With PBEsol (partly with r²SCAN force constants) + T-matrix, we obtain for Pb on C's site in 3C-SiC (F-43m) (charge +3, 3 unpaired electrons) (remark: not checked against measurements; the defect's scattering is probably a little low; a charged defect's resonance can depend on the cell's size; leaves out scattering by the defect's spin or reorientation; from a small supercell, whose images affect the defect strongly) a lowest resonant phonon-scattering frequency, sharp or broad, from the scattering phase shifts of 2.3 THz.
With HSE06 (partly with r²SCAN force constants) + T-matrix, we obtain for Nb incorporated on the Si sublattice (Nb_{Si}) in β-silicon nitride (P6₃/m) (net charge +1 e) (remark: not checked against measurements; the defect's scattering is probably a little low; a charged defect's resonance can depend on the cell's size; this method makes the pure crystal's conductivity far too high) a lowest resonant phonon-scattering frequency, sharp or broad, from the scattering phase shifts of 4.5 THz.
With PBEsol (partly with r²SCAN force constants) + T-matrix, we obtain for Fe at an interstitial site (Feᵢ) in cubic indium sesquioxide (net charge: +2, number of unpaired electrons: 4) (remark: not checked against measurements; the defect's scattering is probably a little low; a charged defect's resonance can depend on the cell's size; leaves out scattering by the defect's spin or reorientation; rough, as an atom is too loosely held to be harmonic) a lowest resonant phonon-scattering frequency, sharp or broad, from the scattering phase shifts of 1.1 THz.
With r²SCAN + T-matrix, we obtain for Sr on Al's site in wurtzite AlN (P63mc) (charge -1) (remark: not checked against measurements; the defect's scattering is probably a little low; a charged defect's resonance can depend on the cell's size) a lowest resonant phonon-scattering frequency, sharp or broad, from the scattering phase shifts of 3.2 THz.
Calculations on Cu at an interstitial site (Cuᵢ) in zincblende Ge₀.₅Si₀.₅ (F-43m) (ordered model, q = +1) with PBEsol (partly with r²SCAN force constants) + T-matrix (remark: not checked against measurements; the real, disordered material conducts heat much less well) yield a lowest resonant phonon-scattering frequency, sharp or broad, from the scattering phase shifts of 1.6 THz.
Calculations on Fe on In's site in ZnInGaO4 (R3m) (ordered model, charge +2, 3 unpaired electrons) with HSE06 (partly with r²SCAN force constants) + T-matrix (remark: not checked against measurements; the defect's scattering is probably a little low; a charged defect's resonance can depend on the cell's size; leaves out scattering by the defect's spin or reorientation; the change in the bonds probably reaches beyond the atoms calculated; the real, disordered material conducts heat much less well) yield a lowest resonant phonon-scattering frequency, sharp or broad, from the scattering phase shifts of 2.5 THz.
Calculations on P at an interstitial site (Pᵢ) in hexagonal gallium(III) nitride (charge-neutral, 1 unpaired spin) with r²SCAN + T-matrix (remark: not checked against measurements; leaves out scattering by the defect's spin or reorientation) yield a lowest resonant phonon-scattering frequency, sharp or broad, from the scattering phase shifts of 3.6 THz.
Calculations on Y incorporated on the B sublattice (Y_{B}) in cubic boron arsenide (q = +2, Y displaced from the lattice site after relaxation) with HSE06 (partly with r²SCAN force constants) + T-matrix (remark: not checked against measurements; rough, as its electronic state depends on the k-points; the force constants are rough) yield a lowest resonant phonon-scattering frequency, sharp or broad, from the scattering phase shifts of 1.9 THz.
With PBEsol (partly with r²SCAN force constants) + T-matrix, we obtain for F incorporated on the O sublattice (F_{O}) in wurtzite beryllia (P6₃mc) (net charge +1 e) (remark: not checked against measurements; the defect's scattering is probably a little low; a charged defect's resonance can depend on the cell's size) a lowest resonant phonon-scattering frequency, sharp or broad, from the scattering phase shifts of 7.4 THz.
Calculations on La incorporated on the Hf sublattice (La_{Hf}) in monoclinic hafnium dioxide (P2₁/c) (net charge -1 e) with HSE06 (partly with r²SCAN force constants) + T-matrix (remark: not checked against measurements; the defect's scattering is probably a little low; a charged defect's resonance can depend on the cell's size; the host's anharmonic force constants fit less well than usual) yield a lowest resonant phonon-scattering frequency, sharp or broad, from the scattering phase shifts of 3.0 THz.
With r²SCAN + T-matrix, we obtain for Br on As's site in zinc-blende GaAs (F-43m) (charge +2) (remark: not checked against measurements; the defect's scattering is probably a little low; a charged defect's resonance can depend on the cell's size) a lowest resonant phonon-scattering frequency, sharp or broad, from the scattering phase shifts of 2.9 THz.
With HSE06 (partly with r²SCAN force constants) + T-matrix, we obtain for Al at an interstitial site (Alᵢ) in corundum-type gallia (net charge +3 e) (remark: not checked against measurements; the defect's scattering is probably a little low; a charged defect's resonance can depend on the cell's size) a lowest resonant phonon-scattering frequency, sharp or broad, from the scattering phase shifts of 3.1 THz.
With HSE06 (partly with r²SCAN force constants) + T-matrix, we obtain for Cu on B's site in BN (F-43m) (charge -1, 1 unpaired electron) (remark: not checked against measurements; the defect's scattering is probably a little low; a charged defect's resonance can depend on the cell's size; leaves out scattering by the defect's spin or reorientation; rough, as its electronic state depends on the k-points; the force constants are rough) a lowest resonant phonon-scattering frequency, sharp or broad, from the scattering phase shifts of 4.8 THz.
With r²SCAN + T-matrix, we obtain for Sn incorporated on the Al sublattice (Sn_{Al}) in α-aluminium oxide (net charge -1 e) (remark: not checked against measurements; the defect's scattering is probably a little low; a charged defect's resonance can depend on the cell's size) a lowest resonant phonon-scattering frequency, sharp or broad, from the scattering phase shifts of 3.6 THz.
Calculations on the In vacancy in zincblende indium(III) phosphide (F-43m) (net charge -3 e) with PBEsol (partly with r²SCAN force constants) + T-matrix (remark: not checked against measurements; the defect's scattering is probably a little low; a charged defect's resonance can depend on the cell's size; the change in the bonds probably reaches beyond the atoms calculated; from a small supercell, whose images affect the defect strongly; a lower structure may have been missed; this charge state may not be the stable one) yield a lowest resonant phonon-scattering frequency, sharp or broad, from the scattering phase shifts of 2.8 THz.
With r²SCAN + T-matrix, we obtain for Pd incorporated on the Zn sublattice (Pd_{Zn}) in zincite (zinc(II) oxide) (net charge: +1, number of unpaired electrons: 3) (remark: not checked against measurements; the defect's scattering is probably a little low; a charged defect's resonance can depend on the cell's size; leaves out scattering by the defect's spin or reorientation) a lowest resonant phonon-scattering frequency, sharp or broad, from the scattering phase shifts of 2.0 THz.
With r²SCAN + T-matrix, we obtain for Fe at an interstitial site (Feᵢ) in monoclinic zirconium oxide (net charge: +3, number of unpaired electrons: 3) (remark: not checked against measurements; the defect's scattering is probably a little low; a charged defect's resonance can depend on the cell's size; leaves out scattering by the defect's spin or reorientation; the host's anharmonic force constants fit less well than usual) a lowest resonant phonon-scattering frequency, sharp or broad, from the scattering phase shifts of 3.2 THz.
With r²SCAN + T-matrix, we obtain for Mg incorporated on the B sublattice (Mg_{B}) in zincblende boron phosphide (F-43m) (net charge -1 e) (remark: not checked against measurements) a lowest resonant phonon-scattering frequency, sharp or broad, from the scattering phase shifts of 4.5 THz.